First-principles data

Crystal	Case	Functional	Hf-N bond length (bond that breaks during the reaction) [Å]	Mayer bond index of the Hf-N bond that the reaction cleaves	H-Cl bond length (bond that breaks during the reaction) [Å]	Mayer bond index of the H-Cl bond that the reaction cleaves	d(Hf–Cl) for the bond formed by the reaction [Å]	Mayer bond order for the hafnium–chlorine bond established in the course of the reaction
product complex of the gas-phase protolysis Hf(N(CH3)2)3Cp + HCl → Hf(N(CH3)2)2CpCl + HN(CH3)2	singlet	ωB97X-D3(BJ)	2.50	0.31	2.58	0.02	2.50	0.84